Cu$_{4}$Mg$_{2}$CaSr (No. 123), under uniaxial strain of -2% in the [100] direction by DFT (PBEsol) -> electronic density of states near the Fermi level (within about 0.4 eV) 0.432 states/eV per atom, strain energy per atom 0.404 meV per atom, uniaxial stress σ (positive in tension) -0.282 GPa
Ni$_{2}$CoWMoSi$_{4}$ (No. 5), at 4 GPa by r²SCAN+SOC -> electronic density of states near the Fermi level (within about 0.4 eV) 0.448 states/eV per atom
La4ZnAg2Ga (R-3m), R-3m order with 100% unlike pairs by DFT (PBEsol) -> electronic density of states near the Fermi level (within about 0.4 eV) 1.020 states/eV per atom
W$_{3}$NbSe$_{5}$Te$_{3}$ (No. 156) by MGGAC -> electronic density of states near the Fermi level (within about 0.4 eV) 0.226 states/eV per atom
Tl$_{6}$Co$_{5}$Mn (No. 65) by optPBE-vdW -> electronic density of states near the Fermi level (within about 0.4 eV) 0.973 states/eV per atom, spin polarisation near the Fermi level -38.94 %, largest local spin magnetic moment μ$_{spin}$ 3.425 Bohr magnetons
Bi$_{2}$In$_{8}$Ag (No. 12), biaxially strained by -3.6% in the (100) plane, cell otherwise fixed by vdW-DF-cx -> electronic density of states near the Fermi level (within about 0.4 eV) 0.428 states/eV per atom
CePd2Zn3 (P6/mmm), on the lattice of CeFe2Zn3 by DFT (LDA) -> electronic density of states near the Fermi level (within about 0.4 eV) 1.467 states/eV per atom, largest local spin magnetic moment μ$_{spin}$ 0.000 Bohr magnetons
VTi$_{3}$C$_{2}$P$_{2}$ (No. 187), P$\bar{6}$m2 ordering, 20% unlike pairs by rev-vdW-DF2 -> electronic density of states near the Fermi level (within about 0.4 eV) 0.468 states/eV per atom
NbW (I41/amd) by DFT (LDA) -> electronic density of states near the Fermi level (within about 0.4 eV) 0.712 states/eV per atom
CrMo$_{6}$Ta (No. 12), chemically ordered, Cmmm by r²SCAN+rVV10 -> electronic density of states near the Fermi level (within about 0.4 eV) 0.545 states/eV per atom
Zr2CrHf2Mn (Cmcm) by MN15-L -> electronic density of states near the Fermi level (within about 0.4 eV) 1.033 states/eV per atom
RhRu$_{3}$Y$_{2}$B$_{4}$C$_{2}$ (No. 21) by vdW-DF-cx (remark: doubtful: the average over energy may be far from the value at the Fermi level itself, and can even change the other way) -> electronic density of states near the Fermi level (within about 0.4 eV) 0.693 states/eV per atom